First-principles data

crystal, space group, functional, volume per atom [Å³/atom]
AuAg3, R-3m, DFT-PBEsol, 16.7